DFT results

Compound & Symmetry & Theory & Result \\
\hline
AlB2-type B2Lu & P6/mmm & r²SCAN & ε_2^inter(0.5 eV) 0.00; ε_2^inter(0.75 eV) 0.00; ε_2^inter(1 eV) 0.08; ε_2^inter(1.25 eV) 0.85; ε_2^inter(1.5 eV) 4.1; ε_2^inter(2 eV) 7.8 \\
Ti2Cr3Si & P63/mmc & r²SCAN & ε_2^inter(3 eV) 21; ε_2^inter(5 eV) 9.2 \\
monoclinic Br8Y5 & C2/m & r²SCAN+rVV10 & ε_2^inter(0.5 eV) 4.0; ε_2^inter(0.75 eV) 0.51; ε_2^inter(1 eV) 1.4; ε_2^inter(1.25 eV) 4.0; ε_2^inter(1.5 eV) 2.1; ε_2^inter(2 eV) 7.7 \\
tetragonal CdGa2InSr & I-4m2 & r²SCAN & ε_2^inter(0.5 eV) 24; ε_2^inter(0.75 eV) 20; ε_2^inter(1 eV) 24; ε_2^inter(1.25 eV) 25; ε_2^inter(1.5 eV) 22; ε_2^inter(2 eV) 27 \\